First-principles data

Compound  Case  Functional  Remark  Result
a free-standing (011) film of 8 cation layers cut from polar orthorhombic (Pca21) Hf0.5Zr0.5O2  polar axis c, Hf and Zr in alternate planes, with 1 × (Cl⁻ added on the positive face and H⁺ added on the negative face) per 37 Å² cell  LDA on r²SCAN+rVV10 geometries  not checked against measurements; the bare film is only metastable  reaction energy relative to the bare film per pair of charges added to the surfaces, with uptake of HCl (negative if favorable) -3.277 eV
free-standing (100) slab of polar orthorhombic (Pca21) HfO$_2$ with 6 cation layers  polar axis c, with 4 H2O taken up on each face per 25 Å² cell  LDA on r²SCAN+rVV10 geometries  the same calculation in r2SCAN+rVV10 missed its lab check; the bare film is only metastable  integral adsorption energy per H$_2$O, starting from the uncovered film (negative for exothermic uptake) -1.465 eV
free-standing (010) slab of polar orthorhombic (Pca21) ZrO$_2$ with 2 cation layers  polar axis c, with 2 H2O taken up on each face per 27 Å² cell  r²SCAN on r²SCAN+rVV10 geometries  the same calculation in r2SCAN+rVV10 missed its lab check; the bare film is only metastable  integral adsorption energy per H$_2$O, starting from the uncovered film (negative for exothermic uptake) -1.559 eV